DFT results

Crystal; Case; Method; Remark; Result
a-SiO₂ with a surface OH coverage of 4.1 per nm²; "reaction Ru(tmm)(CO)3 → Ru(tmm)(CO)2* + CO (Ru(tmm)(CO)3 = tricarbonyl(trimethylenemethane)ruthenium) at a full inhibitor layer of tris(dimethylamino)(methyl)silane (bound by SiMe(NMe2)3 + H* → SiC5H15N2* + C2H7N; 1.4 per nm²), cell footprint 1.45 nm², gas pressure set to 10 Pa"; transition-state theory on r²SCAN+rVV10; "not checked against measurements; one patch of a glass that a learned potential made; the slab has a lower form; with estimated vibrations"; "log10 of the site-normalized net reaction rate in s⁻¹ at 150 °C, with competing channels neglected -17.2; log10 of the site-normalized net reaction rate in s⁻¹ at 250 °C, with competing channels neglected -14.2; log10 of the site-normalized net reaction rate in s⁻¹ at 350 °C, with competing channels neglected -12.2"
substitutional B on the Si site 3.1 Å below the Ni-terminated δ-Ni₂Si(100) surface; crystal axes b, a, c in order of increasing length; r²SCAN+rVV10 on rescaled rev-vdW-DF2 geometries; the same calculation in rev-vdW-DF2 missed its lab check on pure metals; segregation energy relative to the equivalent site 3.5 Å below the surface (negative if this site is favored) 0.10 eV
a-InGaZnO₄; "O atom (bonded to 2 In, 1 Ga and 1 Zn; 3.45 Å from the defect) at an O vacancy (charge 0; the missing O was bonded to 1 In and 3 Zn; nearest metals In at 1.6 Å, Zn at 1.8 Å, Zn at 2.2 Å, Zn at 2.6 Å and In at 3.2 Å)"; r²SCAN; "such values missed their lab check; a learned potential made the glass"; "¹⁷O quadrupole coupling constant (C_Q) -2.22 MHz; asymmetry parameter η of the electric field gradient tensor 0.86"
wurtzite Ga₀.₇₅Sc₀.₂₅N containing 12.5 at.% lutetium relative to total cations; stress-free, Ga₃₀Sc₁₂Lu₆N₄₈ SQS supercell, one configuration; GGA-PBEsol; not checked against measurements; thickness-mode electromechanical coupling coefficient kt² 16.4 %
amorphous InGaZnO_x (In/Ga/Zn molar ratio 1/1/4); "H atom (of a hydroxyl; nearest O at 1.004 and 1.61 Å; its O has In at 2.27 Å (which has 6 O), In at 2.32 Å (6 O), In at 2.44 Å (5 O)) at interstitial H (charge -1; as a hydroxyl; nearest metals Ga at 2.5 Å, In at 2.5 Å, In at 2.6 Å, In at 2.7 Å and Zn at 2.8 Å)"; r²SCAN; "such values missed their lab check, which had only other elements; a learned potential made the glass; it may ionize in a larger cell; metals trap two of the electrons, and in HSE06 such forms are almost never as stable as charge +1; includes a lasting rearrangement of the glass"; "NQCC C_Q for ²H 0.179 MHz; asymmetry parameter η of the electric field gradient tensor 0.09"
bare (0001) surface of α-Al₂O₃; ordered monolayer of the thiol C11H25NS (R-SH → RS* + H*, R = 11-aminoundecyl, H* on a surface anion), 2.56 molecules/nm², 1 per cell; rev-vdW-DF2; "this kind of calculation missed its lab check; such changes were mostly too negative"; WF shift vs. uncoated substrate (flat-band vacuum-level step) -0.22 eV
m-hafnia; Ti-C pair (Ti(Hf)–C(O)), global-minimum configuration found for each charge state; HSE; not checked against measurements; "change in charged-state formation energy at EF = VBM, q = +2, hydrostatic ΔV/V = -1.5% -54 meV; change in charged-state formation energy at EF = VBM, q = +2, hydrostatic ΔV/V = +1.5% 27 meV; change in defect formation energy at -2% biaxial strain in the (001) plane for charge state +2, with the Fermi level at the VBM -217 meV; change in defect formation energy at +2% biaxial strain in the (001) plane for charge state +2, with the Fermi level at the VBM 8 meV; formation energy relative to the unstrained crystal at -1% strain under [100] uniaxial stress, charge +2, Fermi energy at the valence band edge -11 meV; formation energy relative to the unstrained crystal at +1% strain under [100] uniaxial stress, charge +2, Fermi energy at the valence band edge 5 meV"
bare Mo(110) surface; "MoO2Cl2 adsorbed on a full inhibitor layer of diethyl sulfide (bound by Et2S → C2H5S* + C2H5*; 2.6 per nm²), cell footprint 1.54 nm², gas pressure set to 10 Pa"; transition-state theory on r²SCAN+rVV10; "not checked against measurements; the inhibitors move aside, over an unknown barrier; with estimated vibrations"; log10 θeq of the intact molecule at 400 °C, neglecting reactions 0.0